DFT results

MnNb4S8 [P63/mmc], (0001) surface, ending in half a plane of Mn over 4 S by r2SCAN => direction-averaged surface stress (tensile positive) -0.1 N/m
double perovskite Sr2CoOsO6 [I4/m], (101) surface plane, terminated by a half-occupied layer of Co over O by r2SCAN => direction-averaged surface stress (tensile positive) -1.3 N/m
α-Ti, (0001) surface plane, terminated by Ti over Ti by r2SCAN => direction-averaged surface stress (tensile positive) 0.5 N/m
epsilon-Ag3Sn, (010) surface plane, terminated by a half-occupied layer of Ag over AgSn by r2SCAN => direction-averaged surface stress (tensile positive) 0.7 N/m
cubic CuZr2S4 [Fd-3m], (111) surface plane, terminated by a half-occupied layer of Zr over Cu by r2SCAN => direction-averaged surface stress (tensile positive) -0.6 N/m
AgCuGeSe3 [Cc], (010) surface, ending in half a plane of Ag2Se2 over CuGe by r2SCAN => direction-averaged surface stress (tensile positive) 0.0 N/m
AgCoTe4 [C2/m], (20-1) surface, ending in half a plane of Ag over Te by r2SCAN+rVV10 => direction-averaged surface stress (tensile positive) 1.0 N/m
hexagonal YMn6Ge6 [P6/mmm], (10-11) surface plane, terminated by 2 Ge over 3 Mn by r2SCAN => direction-averaged surface stress (tensile positive) 0.4 N/m
monoclinic RbCuCl3 [C2/c], (100) surface plane, terminated by RbCl over Cl by r2SCAN => direction-averaged surface stress (tensile positive) 0.2 N/m
orthorhombic CrCoSi [Pnma], (101) surface plane, terminated by CrSi over Cr by r2SCAN => direction-averaged surface stress (tensile positive) -1.0 N/m
triclinic C8H11NO7 [P-1], (01-1) surface plane, terminated by H over O, a half-occupied layer of H, a half-occupied layer of H, H, NHO, H2O and H3O by r2SCAN+rVV10 => direction-averaged surface stress (tensile positive) -0.1 N/m
hexagonal FeNi3 [P63/mmc], (10-11) surface plane, terminated by FeNi over 2 Ni by r2SCAN => direction-averaged surface stress (tensile positive) 2.1 N/m
trigonal Dy2O3 [P-3m1], (0001) surface plane, terminated by O over Dy by r2SCAN (remark: 4f levels left out) => direction-averaged surface stress (tensile positive) 4.5 N/m
orthorhombic CePdGa3 [Cmcm], (101) surface plane, terminated by Ga over CePdGa by r2SCAN => direction-averaged surface stress (tensile positive) 1.7 N/m
CaAl2Si2-type BaCd2As2 [P-3m1], (10-11) surface plane, terminated by Cd over As by r2SCAN+rVV10 => direction-averaged surface stress (tensile positive) 0.2 N/m
Sc5SbTe5 [C2/m], (010) surface, ending in Sc5SbTe5 over Sc5SbTe5 by r2SCAN+rVV10 => direction-averaged surface stress (tensile positive) 1.1 N/m
Heusler Pd2TiSn, (110) surface plane, terminated by Pd2TiSn over Pd2TiSn by r2SCAN => direction-averaged surface stress (tensile positive) 2.7 N/m
orthorhombic YbPdIn2 [Cmcm], (010) surface plane, terminated by Yb over 2 In by r2SCAN => direction-averaged surface stress (tensile positive) 0.5 N/m
tetragonal CaPd2P2 [I4/mmm], (101) surface plane, terminated by a half-occupied layer of Ca over Pd by r2SCAN => direction-averaged surface stress (tensile positive) 0.7 N/m
YRh2Ge2 [I4/mmm], (103) surface, ending in Rh over Ge by r2SCAN => direction-averaged surface stress (tensile positive) 0.0 N/m
monoclinic Sc2Se3 [C2/m], (010) surface plane, terminated by ScSe2 over Sc2Se2 by r2SCAN => direction-averaged surface stress (tensile positive) 0.0 N/m
rhombohedral Y6SbO12 [R-3], (21-34) surface plane, terminated by YO3 over Y4SbO6 by r2SCAN => direction-averaged surface stress (tensile positive) 0.6 N/m
antiperovskite PdCu3N, (111) surface plane, terminated by a half-occupied layer of N over PdCu3 by r2SCAN => direction-averaged surface stress (tensile positive) 1.4 N/m
α-MnSe, (100) surface plane, terminated by MnSe over MnSe by r2SCAN => direction-averaged surface stress (tensile positive) 1.6 N/m